At the HISS level, a Si vacancy with added H near the interface of Si4O5N2 on Si(001) (1.0 Å into the Si from interface 1) (remark: one site in one model; the defect moves or rebonds away from this site; the same calculation in HSE06 missed its lab check) shows an E_t − E_v (0/-1), Si of 1.32 eV. At the HISS level, a near-interface Si vacancy in Si3N4/Si(111) (3.7 Å deep on the Si side of interface 1, 4 Si bonds at the site) (remark: one site in one model; a metastable level in HSE06; the defect moves or rebonds away from this site; the same calculation in HSE06 missed its lab check) shows an E_t − E_v (+2/+1), Si of 0.29 eV. According to r2SCAN, N on O's site near the interface of SiO2 on Si(001) (0.3 Å deep on the Si side of interface 2, 2 Si bonds at the site) (remark: one site in one model; one charge is only metastable; includes a wider rearrangement of the stack; its depth differs with its charge; the same calculation in HSE06 missed its lab check) has an E_t − E_v (+1/0), Si of -0.31 eV. At the HISS level, interstitial H near the interfaces of the HfO2/SiO2 stack on Si(110) (d = 6.5 Å into Si from interface 1, upper SiO2/Si(110) face, 2-fold Si coordination for q = +1, 1-fold for q = -1) (remark: one site in one model; the same calculation in HSE06 missed its lab check) shows an E_t − E_v (+1/-1), Si of 1.06 eV. At the HSE06 level, interstitial H near the interfaces of the Hf0.5Zr0.5O2/SiO2 stack on Si(001) (in amorphous SiO2, 0.7 Å from interface 1 (SiO2 on the top Si(001) surface), bonded to 2 Si for q = +1 and 1 Si for q = -1) (remark: one site in one model; a metastable level; its rebonding leaves an atom further out short of a bond; its depth differs with its charge; this method missed its lab check) shows an E_t − E_v (+1/0), Si of 0.79 eV, an energy from the +1/0 defect level up to the conduction band minimum of silicon of 0.33 eV, a (+1/0) charge transition level above the a-SiO2 VBM of 4.71 eV, a trap depth below the conduction band of amorphous SiO2, +1/0 transition of 2.77 eV, a (+1/0) charge transition level above the a-Hf0.5Zr0.5O2 VBM of 3.90 eV and a trap depth below the conduction band of amorphous Hf0.5Zr0.5O2, +1/0 transition of 1.41 eV. According to TASK, an O vacancy with 2 N in place of 2 O beside it near the interface of Al2O3 on Si(001) (0.2 Å into the amorphous Al2O3 from interface 1, the upper (001) face of Si against Al2O3) (remark: one site in one model; one charge is only metastable; its rebonding leaves an atom further out short of a bond; the same calculation in HSE06 missed its lab check) has an E_t − E_v (+2/+1), Si of -0.12 eV. At the HSE06 level, a NH-decorated O vacancy near the interface of HfO2 on an Si(001) substrate (a-HfO2, 0.3 Å from interface 1 = upper Si(001) surface in contact with HfO2) (remark: one site in one model; the passivant doesn't stay bonded at the defect; includes a wider rearrangement of the stack; its depth differs with its charge; this method missed its lab check) shows an E_t − E_v (+2/0), Si of 0.96 eV. At the TASK level, interstitial hydrogen near the interface between Si2N2O and Si(001) (within amorphous Si2N2O, 0.1 Å off interface 2, attached to 1 N in charge state q = +1, to 1 Si in charge state q = -1) (remark: one site in one model; its depth differs with its charge; the same calculation in HSE06 missed its lab check) shows an E_t − E_v (+1/-1), Si of 0.65 eV.